First-principles data

With DD-PBE0 on HSE06 geometries, we obtain for Sb_{Sn}–Al_{Sn} in tetragonal rutile tin(IV) oxide (charge +1, spin 1/2, about C1 symmetry, nucleus: Sn with 6 O at 2.03 to 2.22 Å, 2.22 Å from the atom with the most spin, the lower in isotropic coupling's size of 2 such) (remark: the isotropic part lacks core polarization) a Fermi contact term of the ¹¹⁹Sn hyperfine interaction of 108 MHz and an axial component b of the tin-119 hyperfine tensor (A∥ = A_iso + 2b) of 6.21 MHz.